N dangling bond (backed by two Si) with S in place of the N near the interface of SiO2 on Si3N4, 6.0 Å into the amorphous Si3N4 from interface 2 / HSE06 (remark: one site in one model; the glass itself may hold the carrier; this method missed its lab check) / ε(+2/+1) − E$_{VBM}$, a-Si$_{3}$N$_{4}$ 0.07 eV / ε(+1/0) − E$_{VBM}$, a-Si$_{3}$N$_{4}$ 0.21 eV